compound; space group; case; method; remark; result
PdAuBi6; #148; (11-20) slab, thickness t = 3.5 Å; r2SCAN; -; work function φ 4.54 eV
TiTaSi; #139; -; PBEsol; -; theoretical band gap 0.00 eV
vanadium diselenide (VSe2); #187; 2D slab, 1-layer; HSE06+D3; -; highest spin moment of any atom 1.213 μ_B
CoPd5; #155; -; HISS; -; "density of states within about 0.4 eV of the Fermi energy 0.538 states/eV per atom; spin polarisation of the electronic states near the Fermi level -53.87 %; highest spin moment of any atom 2.708 μ_B"
YZnGa5; #123; indium atom occupying a gallium lattice site (InGa) (11-fold site), site fraction 1/20; WC; -; density of states within about 0.4 eV of the Fermi energy 0.349 states/eV per atom
Sr2FeTaO6; #225; fluorine atom occupying an oxygen lattice site (FO), site fraction 1/24; r2SCAN; "not the ground state; doubtful: the run may have ended in a false, metastable or unconverged electronic or spin state"; highest spin moment of any atom 3.988 μ_B
Y8PtSe3S4; #166; neutral yttrium-site vacancy (VY) (next to 3 S and 3 Se), relative to the pure elements, supercell of 64 atoms; MACE-MPA-0 (machine-learned potential); -; E_form 1.26 eV
Ga4Al4N7As; #8; neutral gallium-site vacancy (VGa) (site 1 of 4), 32 atoms per supercell; r2SCAN; doubtful: a missing or small moment may come from starting with too little spin, or none; density of states within about 0.4 eV of the Fermi energy 0.156 states/eV per atom
thenardite-type cadmium orthosilicate; -; (001) slab, thickness t = 11.8 Å; MACE-MPA-0 (machine-learned potential); -; surface formation energy 0.74 J m-2
Fe2Co2Al7; #12; (010) slab, thickness t = 11.1 Å; MS1; -; net magnetization 0.39 μB/atom
calcium iridate (CaIrO3); #148; -; PBEsol; doubtful; E_form -1.66 eV/atom
CaLaPd5P2; #123; strontium atom occupying a calcium lattice site (SrCa), site fraction 1/4; PET-OMAD-S (machine-learned potential); -; ΔE_sub 0.66 eV